First-principles data

## gas-phase reaction SeH(vinyl) → SeH + vinyl
a collision-limit estimate on ωB97M-V//PBE0-D3(BJ) results
remark: not checked against measurements
log10 of the upper limit to the high-pressure-limit rate constant (s⁻¹) at 200 °C: -15.4
log10 of the upper limit to the high-pressure-limit rate constant (s⁻¹) at 300 °C: -9.6
log10 of the upper limit to the high-pressure-limit rate constant (s⁻¹) at 400 °C: -5.5

## gas-phase reaction CH3F → CHF + H2
transition-state theory on ωB97M(2)//ωB97M-V with Lindemann falloff results
remark: the same calculation in ωB97M-V missed its lab check on main-group rates
log10 of the rate coefficient in s⁻¹ at 300 °C with N₂ as bath gas at 100 Pa: -24.3